First-principles data

compound, system, theory, remark, lattice thermal conductivity at 300 K (1e17 defects/cm³) [W/(m K)], lattice thermal conductivity at 300 K (1e18 defects/cm³) [W/(m K)], lattice thermal conductivity at 300 K (1e19 defects/cm³) [W/(m K)], lattice thermal conductivity at 300 K (1e20 defects/cm³) [W/(m K)], lattice thermal conductivity at 300 K (1e21 defects/cm³) [W/(m K)]
zinc-blende BN, "vacancy on the B sublattice, charge state -3, free-carrier scattering neglected", r2SCAN + T-matrix and Boltzmann transport, this method missed its lab check on dopants that give free carriers; the defect's scattering is probably a little low; a lower structure may have been missed; this charge state may not be the stable one, 813, 804, 725, 442, 180